DFT results

CoNi4Ru2Al4 in P3m1 by r2SCAN -> density of states within about 0.4 eV of the Fermi level 0.666 states/eV per atom, spin polarisation near the Fermi level -28.37 %, largest spin moment on one atom 1.117 μB
Pt5SSe8Te in P3m1 by r2SCAN+D3(BJ) -> density of states within about 0.4 eV of the Fermi level 0.244 states/eV per atom
ZrMnPt2 in Pmmm, -0.5% (001) biaxial strain by r2SCAN (remark: not the ground state) -> density of states within about 0.4 eV of the Fermi level 0.726 states/eV per atom, largest spin moment on one atom 3.437 μB
Hf5Ge3 in P63/mcm by v2-sregTM -> density of states within about 0.4 eV of the Fermi level 0.493 states/eV per atom
Ir2CoPdSi2 in P3m1, -1% (0001) biaxial strain by r2SCAN -> density of states within about 0.4 eV of the Fermi level 0.495 states/eV per atom, spin polarisation near the Fermi level -25.25 %, largest spin moment on one atom 1.650 μB, energy relative to the unstrained cell 3.116 meV/atom, mean in-plane stress, positive in tension -3.651 GPa
FeBi2 in I4/mcm, moments alternating up-down-up-down by rev-vdW-DF2 -> density of states within about 0.4 eV of the Fermi level 1.182 states/eV per atom, largest spin moment on one atom 2.234 μB
TaW3Se8 in Imm2, +1% uniaxial deformation along [100] by r2SCAN+D3(BJ) -> density of states within about 0.4 eV of the Fermi level 0.251 states/eV per atom, energy relative to the unstrained cell 1.078 meV/atom, uniaxial stress, positive in tension 1.757 GPa
CaY3Ga8 in R3m by r2SCAN -> density of states within about 0.4 eV of the Fermi level 0.432 states/eV per atom
Co2PdPtNi8 in C2/m by r2SCAN -> density of states within about 0.4 eV of the Fermi level 1.027 states/eV per atom, spin polarisation near the Fermi level -72.83 %, largest spin moment on one atom 2.064 μB
Ni9AuSn2 in P4/mmm by BLYP -> density of states within about 0.4 eV of the Fermi level 1.170 states/eV per atom, spin polarisation near the Fermi level -21.31 %, largest spin moment on one atom 0.372 μB
NiGe4 in P3121, -1% biaxial strain in the (0001) plane by WC -> density of states within about 0.4 eV of the Fermi level 0.384 states/eV per atom
NbFeIrNi in Pmmm, parallel magnetic moments by MS0 -> density of states within about 0.4 eV of the Fermi level 0.510 states/eV per atom, spin polarisation near the Fermi level -23.96 %, largest spin moment on one atom 1.773 μB